r²SCAN+rVV10 predicts that K7Sc8SbSe18 [C2/m, monoclinic] has a formation energy from the elements of -1.7 eV per atom.